First-principles data

A strontium substitutional on aluminum (Sr(Al)) in AlN (charge +1, spin 1, about Cs symmetry, nucleus: Al with 4 N at 1.87 to 1.90 Å, 4.5 Å from the atom with the most spin, mean of 2 alike) was studied in PBEsol on HSE06 geometries (remark: the isotropic part lacks core polarization), where its isotropic hyperfine parameter a for ²⁷Al equals 1.96 MHz and its ²⁷Al anisotropic hyperfine constant b (A∥ = a + 2b) equals 0.94 MHz.